{"formula": "Mg2AlSi3", "sg": "P4/mmm", "xc": "DFT (PBEsol)", "enthalpy of formation [eV/atom]": 0.10}